DFT results

With r2SCAN + spin-orbit coupling, we obtain for Cs2 F12 Rb1 V3 in P-1 a magnetocrystalline anisotropy K of 0.15 MJ/m³, a magnetocrystalline anisotropy energy of 0.093 meV per magnetic atom, a magnetic anisotropy field HK of 1.6 T, a magnetic hardness parameter √(K/(μ₀M_s²)) of 1.89 and a theoretical maximum energy product of 10 kJ/m³.
With DFT-r2SCAN, we obtain for Ba1 Mn1 S3 in C2/c an AFM–PM transition temperature TN of 73 K, a magnetic transition temperature from mean-field theory (MFT) of 193 K, a θCW of -188 K, a magnon band width of 37 meV and a highest magnon speed of 15 km/s.
With r2SCAN + spin-orbit coupling, we obtain for MgMn2RuC in P4/mmm an orbital moment per Mn atom (M ∥ c) of 0.012 μ_B and a Mn orbital moment for magnetization along the a axis of 0.026 μ_B.
Calculations on Si_Al in YAB (YAl3(BO3)4) in R32 (at the allowed chemical potentials that minimize its formation energy) with r2SCAN with HSE06 band edges yield a defect formation energy at mid-gap of 0.55 eV.
Calculations on Ac1 Cu3 F12 Li4 in Im-3 with r2SCAN+U yield a n(Cu 3d) per atom summed over filled states of 9.4.
With r2SCAN with HSE06 band edges, we obtain for Al_C in C1 Si1 in P3m1 (Wyckoff position 1c at (2/3, 1/3, 0.95)) a number of unpaired electrons in the +3 charge state of 2.
Calculations on a-TiO1.71N0.19/Ge7Sn with r2SCAN with hybrid band edges (remark: a learned potential made the glass; this method failed its lab check) yield a ΔEc (TiO1.71N0.19 relative to Ge7Sn) of 1.462 eV.
Calculations on Cl_O in cubic BaSnO3 (at the allowed chemical potentials that minimize its formation energy) with r2SCAN with HSE06 band edges (remark: further charges may be stable) yield a defect formation energy ΔHD,q (q = +1, EF = EV) of 0.18 eV.
Calculations on Au2 Er2 Sn1 in P4_2/mnm with DFT-r2SCAN yield a gold electric field gradient (Vzz) of -9.17 ×10²¹ V/m², an Au quadrupolar asymmetry parameter ηQ of 0.74, an abs(CQ) for Au of 121 MHz and a highest zero-field quadrupole resonance frequency of the Au nuclei of 65.9 MHz.
Calculations on Cu1 Pt2 Zn4 in P2_1/c with DFT-r2SCAN yield a platinum electric field gradient (Vzz) of -28.4 ×10²¹ V/m² and a Pt quadrupolar asymmetry parameter ηQ of 0.07.
Calculations on amorphous Sb37S63 with DFT-r2SCAN yield a static dielectric constant of 17.471.
With DFT-r2SCAN, we obtain for Co2Rh5Pt2 in C2/m a platinum electric field gradient (Vzz) of -2.81 ×10²¹ V/m² and a Pt quadrupolar asymmetry parameter ηQ of 0.02.